Computed values

We ran RPBE on r²SCAN geometries on vacancy-mediated migration of Hf in TiB2 in #191 (Ti-site substitutional–vacancy pair, vacancy also on the Ti site) (remark: the same calculation in r2SCAN missed its lab check; may not be converged with the cell's size) and found that its activation energy for diffusion with a frozen-in vacancy concentration is 6.30 eV. We ran optB86b-vdW on r²SCAN geometries on vacancy-mediated migration of K in TiAl3 in #139 (Al-site substitutional–vacancy pair, vacancy also on the Al site) (remark: the same calculation in r2SCAN missed its lab check) and found that its activation energy for diffusion with a frozen-in vacancy concentration is 0.71 eV. We ran optB86b-vdW on r²SCAN geometries on vacancy-mediated migration of Mn in ScAl in #221 (Al-site substitutional–vacancy pair, vacancy also on the Al site) (remark: the same calculation in r2SCAN missed its lab check; the whole cell distorts, so it may depend on the cell's size; an upper bound) and found that its activation energy for diffusion with a frozen-in vacancy concentration is 2.66 eV. We ran PBEsol on r²SCAN geometries on Ga migration by the vacancy mechanism in MoC in P-6m2 (on Mo's site, paired with a vacancy of Mo) (remark: the same calculation in r2SCAN missed its lab check) and found that its activation energy for diffusion with a frozen-in vacancy concentration is 2.42 eV. When vacancy-mediated migration of Ni in Mo3Si in #223 (Mo-site substitutional–vacancy pair, vacancy also on the Mo site) is calculated with optB86b-vdW on r²SCAN geometries (remark: the same calculation in r2SCAN missed its lab check; an upper bound), the activation energy for diffusion with a frozen-in vacancy concentration is 1.56 eV. We ran r2SCAN on vacancy-mediated migration of Sb in TiSi in #62 (on the Si site, paired with a V_Si, axes b < c < a) (remark: this method missed its lab check) and found that its activation energy for diffusion with a frozen-in vacancy concentration is 2.85 eV. When vacancy-mediated migration of La in Ti2AlC in #194 (Al-site substitutional–vacancy pair, vacancy also on the Al site) is calculated with r2SCAN (remark: this method missed its lab check), the activation energy for diffusion with a frozen-in vacancy concentration is 0.27 eV. We ran RPBE on r²SCAN geometries on vacancy-mediated migration of Bi in RuAl in #221 (Ru-site substitutional–vacancy pair, vacancy also on the Ru site) (remark: the same calculation in r2SCAN missed its lab check; may not be converged with the cell's size; an upper bound) and found that its activation energy for diffusion with a frozen-in vacancy concentration is 2.00 eV. We ran PBEsol on r²SCAN geometries on Y migration by the vacancy mechanism in TiSi2 in Fddd (on Ti's site, paired with a vacancy of Ti, axes a < b < c) (remark: the same calculation in r2SCAN missed its lab check; an upper bound) and found that its activation energy for diffusion with a frozen-in vacancy concentration is 3.78 eV. When vacancy-mediated migration of In in Ta2AlC in #194 (Al-site substitutional–vacancy pair, vacancy also on the Al site) is calculated with optB86b-vdW on r²SCAN geometries (remark: the same calculation in r2SCAN missed its lab check), the activation energy for diffusion with a frozen-in vacancy concentration is 0.54 eV. We ran RPBE on r²SCAN geometries on vacancy-mediated migration of Rh in PtAl2 in #225 (Al-site substitutional–vacancy pair, vacancy also on the Al site) (remark: the same calculation in r2SCAN missed its lab check) and found that its activation energy for diffusion with a frozen-in vacancy concentration is 1.02 eV. We ran r2SCAN on vacancy-mediated migration of Fe in OsAl in #221 (Os-site substitutional–vacancy pair, vacancy also on the Os site) (remark: this method missed its lab check; an upper bound) and found that its activation energy for diffusion with a frozen-in vacancy concentration is 2.78 eV. When vacancy-mediated migration of Re in NbB2 in #191 (Nb-site substitutional–vacancy pair, vacancy also on the Nb site) is calculated with r2SCAN (remark: this method missed its lab check; the ideal crystal is unstable in this method), the activation energy for diffusion with a frozen-in vacancy concentration is 4.88 eV. When vacancy-mediated migration of W in V2AlC in #194 (Al-site substitutional–vacancy pair, vacancy also on the Al site) is calculated with r2SCAN (remark: this method missed its lab check), the activation energy for diffusion with a frozen-in vacancy concentration is 1.52 eV. We ran PBEsol on r²SCAN geometries on vacancy-mediated migration of Ir in TaN in #187 (Ta-site substitutional–vacancy pair, vacancy also on the Ta site) (remark: the same calculation in r2SCAN missed its lab check; may not be converged with the cell's size) and found that its activation energy for diffusion with a frozen-in vacancy concentration is 2.43 eV. We ran r2SCAN on vacancy-mediated migration of Zn in ZrSi2 in #63 (Si-site substitution with a V_Si partner, c < a < b setting) (remark: this method missed its lab check) and found that its activation energy for diffusion with a frozen-in vacancy concentration is 1.48 eV.